1. ZnLa$_{2}$Sb$_{4}$ (P$\bar{4}$m2, no. 115): r2SCAN+rVV10 magnetic moment per atom 0.00 μB per atom
2. Ag$_{2}$Ba$_{3}$S$_{4}$ (C2/m, no. 12): r2SCAN+rVV10 ρ 5.32 g/cm^3, formation energy ΔE$_{cp}$ relative to the most competing phases 10 meV per atom, cohesive energy per atom 4.49 eV atom⁻¹
3. grumiplucite (HgBi$_{2}$S$_{4}$): r2SCAN+rVV10 ρ 6.99 g/cm^3, formation energy ΔE$_{cp}$ relative to the most competing phases -11 meV per atom, cohesive energy per atom 3.00 eV atom⁻¹; vs experiment: density 7 g/cm³ (grumiplucite, calculated from X-ray cell)
4. (110) SnHgK$_{2}$Te$_{4}$ surface (I$\bar{4}$2m, no. 121): r²SCAN γ$_{surf}$ 0.20 J/m2
5. HfZr2N4 (Pnma): r²SCAN ρ 8.00 g/cm^3, formation energy ΔE$_{cp}$ relative to the most competing phases 6 meV per atom, cohesive energy per atom 7.10 eV atom⁻¹
6. ordered Mg$_{0.5}$Hg$_{0.5}$Se (I$\bar{4}$2d, no. 122): an optimally tuned hybrid (PBE-based) short-range HFX fraction α$_{SR}$ (tuned) 32.8 %, spread Ω of the Wannier function used in the optimal tuning 3.58 Å²
7. AuPt$_{2}$ (P$\bar{3}$m1, no. 164): Ziman's formula (on r2SCAN's electron-phonon coupling, with PBEsol's spin-orbit correction) d ln ρ$_{e}$-ph/dT at T = 300 K (r2SCAN, SOC-corrected where applicable) 0.346 % per K
8. Co$_{4}$FeHf (F$\bar{4}$3m, no. 216): r²SCAN magnetic moment per atom 1.46 μB per atom